rev-vdW-DF2 gives GeBi2Sb2Te7 in P3m1 (+1.5% biaxial strain in the (0001) plane, other dimensions held) an elastic strain energy of 4.022 meV atom⁻¹ and a half-trace of the in-plane stress tensor (compression negative) of 1.318 GPa.
DFT (r2SCAN) predicts that Al$_4$As$_3$P in Pmm2 has a lowest optical phonon frequency at Γ (imaginary shown as negative) of 91.56 cm⁻¹.
PBE+D3(BJ) gives Ga$_2$SeTe in R3m (biaxially strained by +1% in the (0001) plane) a lowest optical phonon frequency at Γ (imaginary shown as negative) of 49.49 cm⁻¹.
DFT-PBEsol predicts that GeO$_8$SiZn$_4$ in I-4 (+0.75% axial strain in the [001] direction) has an electron effective mass of 0.29 m_e.